Computed values

Mo₂Ru₅ [R3̄m] by LAK => density of states within about 0.4 eV of the Fermi level 1.084 states/eV per atom
Sr2Fe3O3S2 [Pbam], neutral O vacancy (3-fold site), 40-atom cell by HSE06 hybrid DFT => density of states within about 0.4 eV of the Fermi level 0.022 states/eV per atom, spin polarisation near the Fermi level -88.12 %, net spin moment of the cell 46 μB, largest spin moment on one atom 3.454 μB
RbSbF3Br [P-1] by HSE06 hybrid DFT => calculated widest gap near the Fermi level 4.811 eV, calculated gap between filled and empty levels 4.811 eV
TaPt₂ [Pnma] by mBEEF (remark: doubtful: it includes the strain energy of another functional's geometry) => formation energy -0.77 eV/atom